Calculated properties

compound & system & functional & remark & In 3d core-level binding energy shift relative to the In average in the defect-free film [eV] \\
\hline
amorphous InGaZnO4 of low density (5.53 g/cm³) & In atom (with a share of the trapped electrons; neighbours O at 2.13, 2.15, 2.19 and 2.35 Å; nearest metal In at 3.10 Å; 1.92 Å from the defect) at an O vacancy (charge 0; the missing O was bonded to 2 In and 2 Zn; nearest metals In at 1.6 Å, In at 1.9 Å, Zn at 2.4 Å, Zn at 3.1 Å and Ga at 3.6 Å) & LAK ΔSCF on r²SCAN geometries & not checked against measurements; a learned potential made the glass & -0.19 \\